low-density a-InGaZnO₄ (ρ = 5.53 g/cm³), O atom (bonded to 3 Ga and 1 Zn; 3.28 Å from the defect) at interstitial H (charge -1; as a hydroxyl; nearest metals In at 2.5 Å, In at 2.7 Å, Ga at 2.9 Å, In at 3.0 Å and Ga at 3.0 Å)
functional: DFT-r2SCAN
remark: such values missed their lab check; a learned potential made the glass; it may ionize in a larger cell; metals trap two of the electrons, and in HSE06 such forms are almost never as stable as charge +1
nuclear quadrupole coupling constant C_Q of ¹⁷O: 4.03 MHz
EFG asymmetry parameter η: 0.53

amorphous InGaZnO_x (In/Ga/Zn molar ratio 10/1/1), O atom (bonded to 3 In and 1 Ga at 1.89 to 2.33 Å), defect-free, melt-quenched sample 1
functional: DFT-r2SCAN
remark: such values missed their lab check; a learned potential made the glass
nuclear quadrupole coupling constant C_Q of ¹⁷O: -2.31 MHz
EFG asymmetry parameter η: 0.41

amorphous InGaZnO_x (In/Ga/Zn molar ratio 1/2/1), O atom (bonded to 1 In, 1 Ga and 1 Zn at 1.79 to 2.15 Å), defect-free, melt-quenched sample 4
functional: r2SCAN with semicore states
remark: such values missed their lab check; a learned potential made the glass
nuclear quadrupole coupling constant C_Q of ¹⁷O: 5.59 MHz

amorphous InGaZnO_x (In/Ga/Zn molar ratio 2/1/3), O atom (bonded to 2 In and 1 Ga; 2.88 Å from the defect) at an O vacancy holding one H (charge +1; as H on metal; the missing O was bonded to 1 In, 1 Ga and 2 Zn; nearest metals Ga at 1.8 Å, Zn at 2.0 Å, Zn at 2.4 Å, In at 2.6 Å and Zn at 3.5 Å)
functional: DFT-r2SCAN
remark: such values missed their lab check; a learned potential made the glass
nuclear quadrupole coupling constant C_Q of ¹⁷O: 4.67 MHz
EFG asymmetry parameter η: 0.36

amorphous ternary oxide containing indium and gallium in a mole ratio of 3 to 1, O atom (bonded to 2 In and 1 Ga at 1.84 to 2.15 Å) (the lower in coupling of 2 such), defect-free, melt-quenched sample 3
functional: DFT-r2SCAN
remark: such values missed their lab check; a learned potential made the glass
nuclear quadrupole coupling constant C_Q of ¹⁷O: 3.26 MHz
EFG asymmetry parameter η: 0.51

amorphous Ga₂O₃, O atom (bonded to 3 Ga; 2.95 Å from the defect) at an O vacancy (charge 0; the missing O was bonded to 3 Ga; nearest metals Ga at 1.5 Å, Ga at 1.6 Å, Ga at 2.2 Å, Ga at 3.4 Å and Ga at 3.5 Å)
functional: HSE06 on r2SCAN geometries
remark: such values missed their lab check; a learned potential made the glass
nuclear quadrupole coupling constant C_Q of ¹⁷O: 6.00 MHz

amorphous InGaZnO_x (In/Ga/Zn molar ratio 2/2/1), O atom (bonded to 2 In, 1 Ga and 1 Zn; to 1 In, 1 Ga and 1 Zn without the defect; 3.45 Å from the defect) at interstitial H (charge +1; as a hydroxyl; nearest metals Ga at 2.4 Å, Zn at 2.5 Å, Ga at 2.5 Å, Ga at 2.8 Å and In at 2.9 Å)
functional: HSE06 on r2SCAN geometries
remark: such values missed their lab check; a learned potential made the glass; includes a lasting rearrangement of the glass
nuclear quadrupole coupling constant C_Q of ¹⁷O: -1.84 MHz

amorphous InGaZnO_x (In/Ga/Zn molar ratio 5/1/3), O atom (bonded to 1 In and 2 Zn; to 2 In and 2 Zn without the defect; 3.71 Å from the defect) at interstitial H (charge +1; as a hydroxyl; nearest metals Zn at 2.3 Å, Zn at 2.6 Å, In at 2.6 Å, In at 2.6 Å and Ga at 2.8 Å)
functional: DFT-r2SCAN
remark: such values missed their lab check; a learned potential made the glass
nuclear quadrupole coupling constant C_Q of ¹⁷O: -3.85 MHz
EFG asymmetry parameter η: 0.75

amorphous InGaZnO_x (In/Ga/Zn molar ratio 4/1/1), O atom (bonded to 3 In and 1 Zn; 3.85 Å from the defect) at an O vacancy holding one H (charge -1; as H on metal; the missing O was bonded to 1 In and 2 Ga; nearest metals Zn at 1.7 Å, In at 1.8 Å, In at 2.3 Å, In at 2.4 Å and Ga at 3.5 Å)
functional: LAK on r2SCAN geometries
remark: such values missed their lab check; a learned potential made the glass; metals trap two of the electrons, and in HSE06 such forms are almost never as stable as charge +1
nuclear quadrupole coupling constant C_Q of ¹⁷O: -1.97 MHz

amorphous InGaZnO_x (In/Ga/Zn molar ratio 4/2/3), O atom (bonded to 4 In; 3.94 Å from the defect) at an O vacancy (charge 0; the missing O was bonded to 3 In and 1 Zn; nearest metals In at 1.8 Å, Zn at 1.8 Å, In at 2.5 Å, In at 3.1 Å and Zn at 3.6 Å)
functional: DFT-r2SCAN
remark: such values missed their lab check; a learned potential made the glass
nuclear quadrupole coupling constant C_Q of ¹⁷O: 2.19 MHz
EFG asymmetry parameter η: 0.82

amorphous InGaZnO_x (In/Ga/Zn molar ratio 3/1/2), O atom (bonded to 3 In and 1 Zn at 2.04 to 2.34 Å), defect-free, melt-quenched sample 5
functional: LAK on r2SCAN geometries
remark: such values missed their lab check; a learned potential made the glass
nuclear quadrupole coupling constant C_Q of ¹⁷O: -2.83 MHz

amorphous ternary oxide containing gallium and zinc in a mole ratio of 2 to 1, O atom (bonded to 3 Ga at 1.85 to 1.96 Å), defect-free, melt-quenched sample 2
functional: LAK on r2SCAN geometries
remark: such values missed their lab check; a learned potential made the glass
nuclear quadrupole coupling constant C_Q of ¹⁷O: 4.50 MHz

amorphous InGaZnO_x (In/Ga/Zn molar ratio 1/3/2), O atom (neighbours Ga at 1.87 Å (which has 3 O), Ga at 2.00 Å (5 O), Ga at 2.01 Å (5 O), In at 2.42 Å (6 O); 2.38 Å from the defect) at an O vacancy holding one H (charge +1; as H on metal; the missing O was bonded to 3 Ga; nearest metals Ga at 1.7 Å, Ga at 2.0 Å, Ga at 2.2 Å, Ga at 3.5 Å and Ga at 3.5 Å)
functional: HSE06 on r2SCAN geometries
remark: such values missed their lab check; a learned potential made the glass
nuclear quadrupole coupling constant C_Q of ¹⁷O: 3.64 MHz
EFG asymmetry parameter η: 0.84

amorphous InGaZnO_x (In/Ga/Zn molar ratio 2/1/2), O atom (bonded to 3 In and 1 Zn at 2.07 to 2.18 Å), defect-free, melt-quenched sample 4
functional: DFT-r2SCAN
remark: such values missed their lab check; a learned potential made the glass
nuclear quadrupole coupling constant C_Q of ¹⁷O: 1.64 MHz
EFG asymmetry parameter η: 0.78

amorphous In-Ga-Zn oxide (In:Ga:Zn = 3:1:1), O atom (bonded to 4 In; 2.88 Å from the defect) at an O vacancy holding one H (charge +1; as H on metal; the missing O was bonded to 3 In and 1 Ga; nearest metals Ga at 1.7 Å, In at 2.3 Å, In at 2.6 Å, In at 2.7 Å and In at 3.3 Å)
functional: HSE06 on r2SCAN geometries
remark: such values missed their lab check; a learned potential made the glass
nuclear quadrupole coupling constant C_Q of ¹⁷O: 3.63 MHz

amorphous InGaZnO_x (In/Ga/Zn molar ratio 1/4/1), O atom (bonded to 2 In and 1 Ga; 2.84 Å from the defect) at an O vacancy (charge +2; the missing O was bonded to 3 Ga; nearest metals Ga at 1.8 Å, Ga at 2.1 Å, Ga at 2.3 Å, In at 2.8 Å and Ga at 3.3 Å)
functional: DFT-r2SCAN
remark: such values missed their lab check; a learned potential made the glass; includes a lasting rearrangement of the glass
nuclear quadrupole coupling constant C_Q of ¹⁷O: 5.84 MHz
EFG asymmetry parameter η: 0.07

amorphous ternary oxide containing indium and zinc in a mole ratio of 2 to 1, O atom (bonded to 3 In and 1 Zn; 2.73 Å from the defect) at an O vacancy holding one H (charge +1; as H on metal; the missing O was bonded to 3 In and 1 Zn; nearest metals Zn at 1.8 Å, In at 2.1 Å, In at 2.3 Å, In at 2.6 Å and In at 3.4 Å)
functional: DFT-r2SCAN
remark: such values missed their lab check; a learned potential made the glass
nuclear quadrupole coupling constant C_Q of ¹⁷O: -1.52 MHz
EFG asymmetry parameter η: 0.16

amorphous InGaZnO_x (In/Ga/Zn molar ratio 2/3/1), O atom (bonded to 1 In and 2 Ga at 1.85 to 2.14 Å) (the lower in coupling of 2 such), defect-free, melt-quenched sample 2
functional: HSE06 on r2SCAN geometries
remark: such values missed their lab check; a learned potential made the glass
nuclear quadrupole coupling constant C_Q of ¹⁷O: 3.62 MHz

amorphous In2O3, O atom (bonded to 4 In; 3.38 Å from the defect) at an O vacancy holding two H (charge +2; as one H on metal and a hydroxyl; the missing O was bonded to 4 In; nearest metals In at 2.0 Å, In at 2.3 Å, In at 2.4 Å, In at 3.0 Å and In at 3.7 Å)
functional: HSE06 on r2SCAN geometries
remark: such values missed their lab check; a learned potential made the glass
nuclear quadrupole coupling constant C_Q of ¹⁷O: 2.25 MHz